Computed values

TPSSh predicts that InBN2 (P-4m2) (under biaxial strain of -0.75% in the (110) plane) has a calculated Eg (direct) of 1.494 eV.

MS-PBEl gives CaTiPd2 (P4/mmm) (lattice parameters set to CaTiNi2 values) (remark: doubtful) an average Fermi velocity of 3.573 10⁵ m/s.

DFT (r2SCAN) gives LaScS3 (Cmcm) (lattice parameters set to LaYS3 values) a static relative permittivity of 30.4.

MACE-MPA-0 (machine-learned potential) predicts that ordered Sr2Zn0.5Cd0.5Bi2 (Cm) (under biaxial strain of +1.2% in the (001) plane) has a volume per atom of 35.0 Å³ per atom.

LAK predicts that ordered AlP0.5Sb0.5 (R3m) (under biaxial strain of +1.2% in the (0001) plane) has a ΔE vs. the undeformed cell of 3.276 meV per atom and an average in-plane stress (tensile positive) of 1.710 GPa.

DFT (LDA) gives Cd2SiGeN4 (I-4) a volume per atom of 12.1 Å³ per atom.

DFT-PBEsol gives Y2SiC2N6 (C2/m) a hole effective mass (harmonic mean over directions) of 1.276 m₀ and a highest Γ-point phonon frequency of the simulation cell of 2018 cm-1.

GAM predicts that Cu3Au-type Pt3Cd (under biaxial strain of +1.6% in the (001) plane, other dimensions fixed) (remark: without LO-TO splitting) has a top zone-centre optical mode of 178 cm-1.